Simulation summary

## amorphous HfO2 with 6.7 OH per nm², carrying the product of O-H* + MoO2Br2 → O-MoO2Br* + HBr, H2 adsorbed, 1.19 nm² cell
transition-state theory on optB88-vdW//r2SCAN+rVV10 results
remark: not checked against measurements; one patch of a glass that a learned potential made
k_B T² d ln k_des/dT for molecular desorption at 250 °C: 0.05 eV
log10 k_des (k_des in s⁻¹) for desorption of the intact molecule at 150 °C: 12.4
log10 k_des (k_des in s⁻¹) for desorption of the intact molecule at 250 °C: 12.5
log10 k_des (k_des in s⁻¹) for desorption of the intact molecule at 350 °C: 12.6
log10 k_des (k_des in s⁻¹) for desorption of the intact molecule at 450 °C: 12.7

## bare TiN(100), MoCl5 adsorbed on a full inhibitor layer of 2,2,6,6-tetramethyl-3,5-heptanedione (enol) (bound by Hthd → C11H19O2* + ½ H2; 1.7 per nm²), 1.78 nm² cell
optB88-vdW//r2SCAN+rVV10 results
remark: not checked against measurements
E_ads of the molecule (negative = bound): -4.96 eV

## bare tungsten(110), HfCl4 adsorbed on a full inhibitor layer of pinacolborane (bound by HBpin → BC6H12O2* + ½ H2; 2.7 per nm²), cell footprint 1.48 nm², gas pressure set to 10 Pa
transition-state theory on r2SCAN+rVV10 results
remark: not checked against measurements; it binds more strongly between the inhibitors; rates may be too high at low temperature; with estimated vibrations
log10 θ_eq of the intact molecule at 250 °C, neglecting reactions: -9.3

## Ru(0001), with a quarter layer of O in hcp hollows (2×2), HfCl4 adsorbed on a full inhibitor layer of aniline (bound by aniline → C6H6N* + ½ H2; 4.0 per nm²), less one molecule per cell,, 1.76 nm² cell
optB88-vdW//r2SCAN+rVV10 results
remark: not checked against measurements
E_ads of the molecule (negative = bound): -2.05 eV

## bare Cu(111), reaction Hf(MeCp)2Me2 → C14H19Hf* + H* (by C-H scission; Hf(MeCp)2Me2 = dimethylbis(methylcyclopentadienyl)hafnium), 1.48 nm² cell, gas at 10 Pa
transition-state theory on optB88-vdW//r2SCAN+rVV10 results
remark: r2SCAN+rVV10 missed its lab check on sticking probabilities
activation energy for reaction out of the adsorbed state from the Arrhenius equation at 250 °C: 1.38 eV
log10 of the surface reaction rate constant relative to the adsorbed state, k in s⁻¹, T = 250 °C: -0.5
lg(k_rev/s⁻¹), T = 250 °C: 6.0
log10 of the probability of reaction per gas-surface collision at 250 °C: -8.2

## bare tetragonal W2N(001), of the β-Mo2N type, reaction Ru(EtCp)2 → C14H17Ru* + H* (by C-H scission, on the surface's metal atoms; Ru(EtCp)2 = bis(ethylcyclopentadienyl)ruthenium), 1.46 nm² cell
rev-vdW-DF2//r2SCAN+rVV10 results
remark: r2SCAN+rVV10 missed its lab check on barriers; crowded by its periodic images; its electronic state is in doubt; the adsorbed molecule has a nearly broken bond; the slab has a lower form
activation energy from the adsorbed state: 0.20 eV

## amorphous Si₃N₄ with 4.3×10¹⁴ cm⁻² NH₂ and 4.3×10¹⁴ cm⁻² NH, reaction [C4H10O3Si]H* + MoCl5 → [C4H10O3Si]MoCl4* + HCl at a full inhibitor layer of butyltrihydroxysilane (bound by Si(nBu)(OH)3 + NH2* → SiC4H11O3* + NH3; 3.4 per nm²), cell footprint 1.16 nm², gas pressure set to 10 Pa
transition-state theory on HSE06-D3(BJ)//r2SCAN+rVV10 results
remark: not checked against measurements; from a constrained structure, not a true saddle; its edge-sharing tetrahedra may be unusually reactive; its electronic state is in doubt; one patch of a glass that a learned potential made; the slab has a lower form; with estimated vibrations
activation energy for reaction out of the adsorbed state from the Arrhenius equation at 400 °C: 0.94 eV
log10 of the surface reaction rate constant relative to the adsorbed state, k in s⁻¹, T = 400 °C: 3.7

## α-cristobalite SiO2(101) with 4.9 NH2 per nm², reaction N-H* + HfCp(NMe2)3 → N-Hf(NMe2)3* + CpH (HfCp(NMe2)3 = (cyclopentadienyl)tris(dimethylamido)hafnium), 1.63 nm² cell, gas at 10 Pa
transition-state theory on ωB97M-V//r2SCAN+rVV10 results
remark: r2SCAN+rVV10 missed its lab check on sticking probabilities; a higher saddle may lie on the way; a lower path may exist; the slab has a lower form; the surface is metastable, as it has a lower form; with estimated vibrations
log10 of the surface reaction rate constant relative to the adsorbed state, k in s⁻¹, T = 250 °C: -6.8

## bare TaN(100) (cubic, distorted), HfCl4 adsorbed on a full inhibitor layer of pyridine (bound by pyridine → C5H4N* + ½ H2; 5.2 per nm²), cell footprint 1.54 nm², gas pressure set to 10 Pa
transition-state theory on r2SCAN+rVV10 results
remark: not checked against measurements; its electronic state is in doubt; the ideal slab's distortion is peculiar to this cell; the reference layer relaxed to a lower form; with estimated vibrations
log10 θ_eq of the intact molecule at 250 °C, neglecting reactions: -9.9

## bare molybdenum(110), reaction Ru(tmm)(CO)3 → Ru(tmm)(CO)3* (between the inhibitors; Ru(tmm)(CO)3 = tricarbonyl(trimethylenemethane)ruthenium) at a full inhibitor layer of ethanol (bound by EtOH → C2H5O* + ½ H2; 5.9 per nm²), less one molecule per cell,, cell footprint 1.54 nm², gas pressure set to 10 Pa
transition-state theory on rev-vdW-DF2//r2SCAN+rVV10 results
remark: not checked against measurements; a lower path may exist; from a constrained structure, not a true saddle; the inhibitors move aside, over an unknown barrier; the reference layer relaxed to a lower form; the top may be a constrained point on the way into the layer; with estimated vibrations
lg(r_net / s⁻¹) per site, competing pathways excluded, T = 150 °C: -14.1
lg(r_net / s⁻¹) per site, competing pathways excluded, T = 250 °C: -11.9

## amorphous MoO₃ with 4.1 × 10¹⁴ OH/cm² (model of Mo native oxide), tricarbonyl(trimethylenemethane)ruthenium adsorbed on a full inhibitor layer of ethanol (bound by EtOH + OH* → C2H5O* + H2O; 3.4 per nm²), less one molecule per cell,, cell footprint 1.46 nm²
HSE06-D3(BJ)//r2SCAN+rVV10 results
remark: not checked against measurements; one patch of a glass that a learned potential made
E_ads of the molecule (negative = bound): -0.79 eV